Computed values

Compound & Case & Method & Remark & Diffusion energy barrier ΔE$_{diff}$ (top of the easiest pathway through the glass, with the lowest-energy site as zero) [eV] \\
\hline
La$_{2}$Si$_{2}$O$_{7}$ in non-crystalline form & one H2O molecule, at one cell's bottleneck, in a ring of 3 La, 1 Si and 4 O atoms, centred 1.66 Å from the nearest atom of the undisturbed glass, closest contact H to O 1.40 Å & r2SCAN+rVV10 & not checked against measurements; a learned potential made the glass; bonds of the glass change; for the intact gas, which may also react with the glass; a lower site may be missing & 1.70 \\